Simulation summary

DFT-PBEsol predicts that tetragonal Hf2ZrSiO8 (P-42m) has a strong-absorption edge at α = 10 × 10⁴ cm⁻¹ of 5.273 eV, a R at 589 nm of 14.33 %, a refractive index at 589 nm of 2.218, an imaginary refractive index (589 nm) of 0.000 and a refractive index at 193 nm of 2.634.
DSH predicts that hexagonal SiO2 (P6322) (uniaxially strained by -1.6% along [11-20]) has a strong-absorption edge at α = 10 × 10⁴ cm⁻¹ of 12.63 eV, a R at 589 nm of 2.297 %, a refractive index at 589 nm of 1.357, an imaginary refractive index (589 nm) of 0.000, a refractive index at 193 nm of 1.395 and an imaginary refractive index (193 nm) of 0.000. When unstrained SiO2 (quartz, P3121) is measured, the refractive index is 1.553 (at 589.3 nm, 293 K).
sX-LDA gives orthorhombic ZnGeP2 (Pmn21) a strong-absorption edge at α = 10 × 10⁴ cm⁻¹ of 1.973 eV, a R at 589 nm of 35.77 %, a refractive index at 589 nm of 3.893, an imaginary refractive index (589 nm) of 0.552, a refractive index at 193 nm of 1.762 and an imaginary refractive index (193 nm) of 2.717. When ZnGeP2 (chalcopyrite, I-42d) is measured, the refractive index is 3.09.
r²SCANh predicts that Ag2CdSiS2Se2 (C2) has a strong-absorption edge at α = 10 × 10⁴ cm⁻¹ of 3.232 eV, a R at 589 nm of 20.71 %, a refractive index at 589 nm of 2.664, an imaginary refractive index (589 nm) of 0.120, a refractive index at 193 nm of 2.148 and an imaginary refractive index (193 nm) of 1.483.